Na4Li2Fe3(PO4)4 (space group P-1) was studied in r2SCAN+U, where its volume equals 10.9 Å³ per atom.
Within r2SCAN+U, Mo2O3 (space group P-31c) is found to have a volume of 11.9 Å³ per atom.
Within r²SCAN, Ca2Y3N4 (space group #166) is found to have a volume of 17.5 Å³ per atom.
Within r²SCAN, Cd2Si2AsP3 (space group #5) is found to have a volume of 21.9 Å³ per atom.
r-BS (space group #166) was studied in HSE06+D3, where its volume equals 13.1 Å³ per atom.
Pb3SbTe2 (space group #71) was studied in r2SCAN+rVV10, where its volume equals 33.0 Å³ per atom.
Within rev-vdW-DF2, Hf2Se (space group P-3m1) is found to have a volume of 20.8 Å³ per atom.
Ag10In6P7 (space group #115) was studied in r²SCAN, where its volume equals 22.0 Å³ per atom.